DFT results

r2SCAN+U predicts that Cu3V2F12 [P-1] has a magnetization M of 0.06 μB per atom. r2SCAN predicts that Sb$_{3}$SnZr$_{5}$ [Amm2, no. 38] has a magnetization M of 0.00 μB per atom.